DFT results

Compound; Space group; System; Method; Result
Co-Pt-Fe compound CoPt2Fe; No. 123; -; PET-OMat-S (machine-learned potential); volume 13.7 Å³ per atom
Ti-Cr-Mn compound Ti5CrMn6; No. 71; uniaxially strained by -1.5% along [010]; r2SCAN; volume 12.5 Å³ per atom
HfTaW2Ge2 (hafnium tantalum tungsten germanide); No. 99; -; LAK; volume 17.2 Å³ per atom
BeZn3SeTe3; No. 38; -; PBEsol; "transverse speed of sound in a polycrystal 2.265 km/s; elastic Debye temperature 257.0 K"
Ca2Pt2Zn; Immm; -; r2SCAN; elastic Debye temperature 253.2 K
Zn4TeSSe2; P1; -; PBEsol; mean electron mass 0.11 electron masses
LuAgS2 (lutetium silver sulfide); No. 109; at p = 3 GPa; PET-OMAD-S (machine-learned potential); volume 18.9 Å³ per atom
TaSi5C6; P-4m2; -; PET-MAD-S 1.6 (machine-learned potential); volume 11.0 Å³ per atom
Cr-Ru-Rh compound Cr2Ru5Rh5; No. 99; ordered, space group P4mm, 62% unlike pairs; PBEsol; energy of formation 0.04 eV per atom
Ti3Ru4Sb (titanium ruthenium antimonide); No. 166; -; SevenNet-0 (machine-learned potential); volume 15.1 Å³ per atom
Au-Sn compound Au6Sn5; No. 15; -0.75% equibiaxial strain in (001); HSE06; volume 22.5 Å³ per atom
Tl2MoBr5I; No. 107; -; r2SCAN; "density of states within about 0.2 eV of the Fermi level 0.396 states/eV per atom; spin polarisation near the Fermi level 100 %; largest spin moment on one atom 1.761 μB"
AuC6F5; No. 63; -; rev-vdW-DF2; volume 13.1 Å³ per atom
PbTe2; Pa-3; -; HSE06; computed band gap 0.75 eV
Sr2ZrTaO6 (strontium zirconium tantalum oxide); No. 225; -; HSE12s; density of states within about 0.2 eV of the Fermi level 0.182 states/eV per atom
In3Al3Sb2As4; No. 156; -; evGW0@r2SCAN; "computed smallest direct gap 1.051 eV; median energy of the optical transitions 4.590 eV"
Fe7Ni; Pmmm; -; HSE06; net moment 2.68 μB per atom
La-Pd-Ga-Al compound La2Pd4GaAl3; No. 115; uniaxially strained by -3.6% along [001], zero transverse strain; r2SCAN; "mean distance to the nearest neighbour 2.631 Å; shortest distance from Pd to its first shell of neighbours 2.430 Å; longest distance from Pd to its first shell of neighbours 2.535 Å"
Ni-Cu-Al compound Ni2Cu4Al9; No. 164; at p = 15 GPa; PET-OMat-S (machine-learned potential); volume 13.0 Å³ per atom
Hf-Ta-Co compound Hf3Ta2Co2; No. 12; -; SevenNet-0 (machine-learned potential); volume 17.6 Å³ per atom
Pb2CaB6O12; No. 148; -; HSE06; "density 4.475 g/cm³; mean distance to the nearest neighbour 1.503 Å; lattice constant a 7.145 Å; lattice constant c 17.91 Å; mean distance from the Pb site to its 9 nearest neighbours 2.815 Å"
Ga4As3Bi; No. 215; -; GFN1-xTB (tight binding); volume 27.3 Å³ per atom
BaCr2O5 (barium chromium oxide); No. 59; uniaxially strained by +1.5% along [001]; r2SCAN; "energy relative to the unstrained cell 0.409 meV/atom; uniaxial stress, positive in tension 0.647 GPa"
Cu2HfTe3; P21/m; -; r2SCAN+D3(BJ); mean distance from the Hf site to its 10 nearest neighbours 2.921 Å